DFT results

| Formula | Symmetry | Functional | Remark | Formation energy [eV per atom] |
|---|---|---|---|---|
| cubic HfZr$_3$Co$_4$Ni$_4$Zn$_4$ | P$\bar{4}$3m | r2SCAN+rVV10 | - | -0.27 |
| trigonal HfSn$_2$S$_6$ | P$\bar{3}$1m | r2SCAN+D3(BJ) | - | -0.96 |
| YInO3 | P63cm | HSE | - | -2.74 |
| Y6Au4AlGa | I4/mmm | PET-MAD-S 1.6 (machine-learned potential) | - | -0.80 |
| trigonal CsPbTlCl$_6$ | P312 | TM | doubtful: it includes the strain energy of another functional's geometry | -1.25 |
| rhombohedral lanthanum yttrium oxide | R$\bar{3}$ | HSE | - | -3.64 |
| W2Mo2S2Te5Se | Cm | vdW-DF-C09 | doubtful: it includes the strain energy of another functional's geometry | -0.37 |
| orthorhombic CoPTe | Pbca | GGA-PBEsol | - | -0.42 |
| rhombohedral Y$_2$Pt$_6$Si | R$\bar{3}$m | PET-MAD-S 1.6 (machine-learned potential) | - | -1.15 |
| monoclinic TiCr$_2$Te$_5$S | Cm | r2SCAN+rVV10 | doubtful: it includes the strain energy of another functional's geometry | -0.61 |
| monoclinic Zr$_3$TiCo$_2$Ni$_2$Ge$_4$ | Pm | GGA-PBEsol | - | -0.78 |
| orthorhombic Zr$_2$CoPt | Pmc2$_1$ | AM05 | doubtful: it includes the strain energy of another functional's geometry | -0.69 |
| tetragonal CaPdPtGe$_2$ | P4/nmm | HSE | doubtful: it includes the strain energy of another functional's geometry | -0.85 |
| InGaAl4As6 | Cm, No. 8 | HSE | - | -0.55 |
| orthorhombic ordered Ag$_2$Al$_{0.5}$Ga$_{0.5}$ | Pmc2$_1$ | GGA-PBEsol | - | -0.07 |
| orthorhombic Rh$_4$Ni | Immm | GGA-PBEsol | - | 0.03 |